crystal & symmetry & method & remark & density of electronic states g(E) within roughly 0.4 eV on either side of the Fermi level [states/eV per atom] & DOS spin polarization near E_F [%] \\
\hline
VHf₂TaO₈ & #10 & PBE & doubtful & 0.340 & 80.42 \\